LAK + Boltzmann transport run on fcc Cu(111) surface with one F adatom per surface cell, 89 Å² surface supercell (remark: the same calculation in r2SCAN missed its lab check) finished: 1 − p, with p the Fuchs specularity parameter (0 for specular reflection) = 0.316, (ρ − ρ_bulk)·d per surface of a thick film = 3.71 μΩ cm nm, non-specular (diffuse) scattering cross section per defect = 10.0 Å², added resistivity × thickness versus the clean surface, scaled to one defect per nm² = 1.17 μΩ cm nm
PBEsol + Boltzmann transport run on hcp Ru(0001) with 4.0 O atoms per nm², deposited at random and annealed, mean of 2 samples, 101 Å² surface cell (remark: the same calculation in r2SCAN missed its lab check; the samples are probably one ordered structure) finished: 1 − p, with p the Fuchs specularity parameter (0 for specular reflection) = 0.688, (ρ − ρ_bulk)·d per surface of a thick film = 4.95 μΩ cm nm